DFT (r2SCAN) predicts that Cu₂CdSnS₂Se₂ (C2, monoclinic) has an average volume per atom of 22.8 Å³/atom.

PET-OMat-S (machine-learned potential) predicts that Pb2GeSeTe2 (Imm2) has a lowest zone-centre optic mode frequency (negative when imaginary) of -77.36 cm⁻¹.

DFT (r2SCAN) predicts that calcium thiogallate (CaGa₂S₄) (Cccm, orthorhombic) (remark: without LO-TO splitting) has a top zone-centre optical mode of 414 cm⁻¹.

HISS predicts that Ba2AgPO6 (I4/m) has an average volume per atom of 12.6 Å³/atom.